Computed values

With DFT-PBE, we obtain for intermetallic YGa2 (11-20) (P6/mmm, No. 191) (film 6.4 angstroms in thickness) (remark: doubtful) a density of states within about 0.2 eV of the Fermi level of 0.825 states/eV per atom.